compound & space group & case & functional & result \\
\hline
ordered InTe0.5Se0.5 & #31 & 2D slab, layer count 1 & rev-vdW-DF2 & valence band maximum below the vacuum level 5.84 eV \\
SrLaI4 & - & thin (001)-oriented layer, ~9 Å thick, outermost I replaced by Se & DFT (PBE) & mean nearest-neighbour (NN) spacing 3.154 Å; distance between the outermost atomic planes 8.107 Å; shortest interatomic distance between a substituted site and the remainder of the film 2.716 Å \\